rhombohedral ordered In0.5Al0.5P0.5As0.5 (R3m) by r2SCAN -> lattice parameter along the a axis 4.096 Å, c 40.13 Å, density 4.233 g cm⁻³, average nearest-neighbor distance 2.465 Å
hexagonal ordered Si0.5Sn0.5 (P-6m2), (0001) in-plane biaxial strain of +1% by r2SCAN -> lattice parameter along the a axis 4.275 Å, c 6.972 Å, density 4.418 g cm⁻³, average nearest-neighbor distance 2.496 Å, shortest Si nearest-neighbour distance 2.373 Å, longest Si bond length in the first coordination shell 2.620 Å
monoclinic CsKLi2ZrSe4 (P2), -2% uniaxial deformation along [100] by r2SCAN -> lattice parameter along the a axis 6.211 Å, lattice parameter b 6.327 Å, c 7.565 Å, density 3.566 g cm⁻³, average nearest-neighbor distance 2.788 Å, shortest K nearest-neighbour distance 3.540 Å
tetragonal BeZnSe2 (P-4m2), +1% uniaxial deformation along [001] by r2SCAN -> lattice parameter along the a axis 3.802 Å, c 5.521 Å, density 4.833 g cm⁻³, average nearest-neighbor distance 2.312 Å, shortest Zn nearest-neighbour distance 2.433 Å, longest Zn bond length in the first coordination shell 2.433 Å
triclinic Hg2AsI2 (P-1), at a pressure of 8 GPa by r2SCAN+D3(BJ) -> lattice parameter along the a axis 6.454 Å, lattice parameter b 6.952 Å, c 7.149 Å, density 9.033 g cm⁻³, average nearest-neighbor distance 2.572 Å, shortest I nearest-neighbour distance 2.725 Å
orthorhombic BaSrMgAs2 (Cmc21) by r2SCAN -> lattice parameter along the a axis 4.543 Å, lattice parameter b 17.57 Å, c 7.666 Å, density 4.333 g cm⁻³, average nearest-neighbor distance 2.899 Å
wurtzite CdS, +1% uniaxial deformation along [1-100] by r2SCAN -> lattice parameter along the a axis 4.194 Å, c 6.756 Å, density 4.697 g cm⁻³, average nearest-neighbor distance 2.549 Å, shortest Cd nearest-neighbour distance 2.549 Å, longest Cd bond length in the first coordination shell 2.554 Å; vs experimental value: unstrained CdS (hexagonal, P63mc): a = 4.136, c = 6.714 Å (300 K), density 4.82 g/cm³ (298 K)
GeSe2O6 (P21/c), +0.5% biaxial strain in the (100) plane by r2SCAN -> lattice parameter along the a axis 5.066 Å, lattice parameter b 6.913 Å, c 8.875 Å, density 4.221 g cm⁻³, average nearest-neighbor distance 1.735 Å, shortest O nearest-neighbour distance 1.710 Å; vs experimental value: unstrained GeSe2O6 (α, monoclinic, P21/c): density 4.336 g/cm³ (single crystal, X-ray density from lattice parameters)